{"compound": "SbI3Cl8", "space_group": "P-1", "method": "r2SCAN+rVV10", "calculated energy gap [eV]": 1.4}
{"compound": "monoclinic RbTaO3", "method": "HSE06", "calculated energy gap [eV]": 5.2}
{"compound": "NbI5Cl6", "space_group": "P-1", "method": "r2SCAN+rVV10", "calculated energy gap [eV]": 1.3}
{"compound": "Ag2ZnP2O7", "space_group": "P42/mnm", "method": "HSE06", "calculated energy gap [eV]": 4.0}
{"compound": "TlIF", "space_group": "C2/m", "method": "DD-r2SCANH with spin-orbit coupling", "calculated energy gap [eV]": 3.6}
{"compound": "DyRu2P2", "space_group": "I4/mmm", "method": "r2SCAN", "remark": "4f levels left out", "calculated energy gap [eV]": 0.0}
{"compound": "K2TiNiAs2", "space_group": "P-4m2", "method": "HSE06", "calculated energy gap [eV]": 0.6}
{"compound": "WSe2", "space_group": "P63/mmc", "method": "HSE06+D3", "calculated energy gap [eV]": 1.2, "lab value": "band gap 1.2 eV (layer-type)"}
{"compound": "ThSe2", "space_group": "Amm2", "method": "HSE06", "calculated energy gap [eV]": 0.9}
{"compound": "ilmenite-type ZnGeO3", "method": "evGW0", "calculated energy gap [eV]": 5.0}
{"compound": "Ba2Pb2Al2O7", "space_group": "P-3m1", "method": "DD-r2SCANH with spin-orbit coupling", "calculated energy gap [eV]": 4.8}
{"compound": "NbOCl2", "space_group": "C2", "method": "r2SCAN+D4", "calculated energy gap [eV]": 1.1}
{"compound": "ScInSi2Se6", "space_group": "R3", "method": "G0W0 with spin-orbit coupling", "calculated energy gap [eV]": 2.5}
{"compound": "ordered Cs0.2Na0.4Li0.4Cl", "space_group": "Amm2", "method": "HSE06", "calculated energy gap [eV]": 6.3}
{"compound": "SmOI", "space_group": "R-3m", "method": "HSE06", "remark": "4f levels left out", "calculated energy gap [eV]": 3.1}
{"compound": "BaTiPoO6", "space_group": "P312", "method": "HSE06", "calculated energy gap [eV]": 2.9}